{"compound": "N4OTi5", "space_group": "No. 71", "method": "DFT-r2SCAN", "Allen-Dynes logarithmic average frequency ω_ln calculated with the r2SCAN functional [meV]": 26.6, "clean-limit London penetration depth [nm]": 40, "clean-limit coherence length (r2SCAN) [nm]": 14, "spread of SC gap Δ(k) over the FS, r2SCAN [%]": 34, "λ⟨ω²⟩ (r2SCAN) [meV²]": 1355}
{"compound": "NiPt4Y", "space_group": "No. 187", "method": "DFT-r2SCAN", "V/N [Å3/atom]": 17.2}